## Bi3SbTe6 [Pm]
HSE06@PBE results
calculated band gap: 0.46 eV

## BaIrAgIn2 [I4mm], uniaxial strain ε = -0.5% along [110]
r2SCAN results
average volume per atom: 25.3 Å^3/atom

## MgO, uniaxial strain ε = +3% along [111]
LDA results
harmonic average of the effective mass of holes over crystal directions: 0.850 mₑ
energy relative to the unstrained structure: 8.580 meV/atom
tension-positive uniaxial stress: 10.53 GPa

## SnHgSeTe [Pm], -0.8% biaxial strain in the (100) plane
rVV10 results
remark: doubtful: the k-mesh, or the interpolation on it, may be too coarse
electronic density of states near the Fermi level (within about 0.2 eV): 0.428 states/eV per atom

## Pb3Sn2S2Se3 [R3m]
PBEsol results
G_VRH: 31.46 GPa
Young's modulus (Voigt–Reuss–Hill average): 79.53 GPa
elastic stiffness coefficient c11: 96.03 GPa
elastic stiffness coefficient c12: 28.71 GPa
elastic stiffness coefficient c13: 43.88 GPa
elastic stiffness coefficient c33: 80.24 GPa

## SrBi2O6 [P-31m], uniaxial [0001] strain of +3%, laterally clamped
HSE06@PBE results
calculated lowest direct bandgap: 2.873 eV

## CoCu [Cmme]
PET-OMat-S (machine-learned potential) results
ΔHf: 0.12 eV/atom

## Cs2Nb2I3Br3 [Amm2], -1% equibiaxial strain in (001)
SevenNet-l3i5 (machine-learned potential) results
average volume per atom: 39.8 Å^3/atom

## MgPbS2 [P4/mmm]
PET-OMat-S (machine-learned potential) results
elastic stiffness coefficient c44: 25.26 GPa
polycrystalline Poisson's ratio ν (Hill average): 0.254
polycrystalline longitudinal elastic wave velocity vl: 4.443 km/s
vt (polycrystal): 2.550 km/s
θD from the mean sound velocity: 295.8 K

## VRuP6 [P-1]
PBE results
highest spin magnetic moment among all atomic sites: 1.250 μ_B

## C15 SrAl2
optB88-vdW results
lowest optical phonon frequency at Γ (imaginary shown as negative): 129.4 1/cm

## Ba2FeTaO6 [P4/mmm], uniaxial [110] strain of -4.5%, laterally clamped
CHGNet 0.3.0 (machine-learned potential) results
remark: not the ground state
energy relative to the unstrained structure: 23.01 meV/atom
tension-positive uniaxial stress: -12.51 GPa

## Ta4NbC5 [R-3m], +3% biaxial strain in the (0001) plane, other dimensions held
LDA results
avg. NN distance rNN: 2.253 Å
d_min(C–first shell): 2.245 Å
maximum first-shell C–neighbour separation r_max: 2.268 Å

## Pb4C3Ge [P3m1]
rev-vdW-DF2 results
ΔHf: 1.26 eV/atom

## Al3NAsSb [P3m1]
r2SCAN results
electronic density of states near the Fermi level (within about 0.4 eV): 0.128 states/eV per atom

## InBAs2 [P-4m2]
revPBE results
average volume per atom: 21.2 Å^3/atom